Computed values

α-cristobalite SiO2(101) surface with 4.9 single silanol groups per nm², band of the S-H stretch of SH bonded to Hf (one mode per cell) at the reacting site after the step O-Hf(OMe)3* + H2S → O-Hf(OMe)2(SH)* + MeOH (earlier: Hf(OMe)4 monomer binds at O-H and loses OMe as MeOH), cell area 1.6 nm² / DFT-PBEsol (remark: not checked against measurements; the product may have lower forms) / infrared intensity per cell for polarization perpendicular to the surface 0.2 km/mol